First-principles data

1. hexagonal SrLa₂Ge₆ (P6/mmm): r²SCAN ε_2^inter(3 eV) 9.5, ε_2^inter(5 eV) 6.8
2. monoclinic BaGaAs (Cm): r²SCAN+rVV10 distance between the nearest gallium and arsenic atoms 2.64 angstrom, distance between the nearest barium and arsenic atoms 3.32 angstrom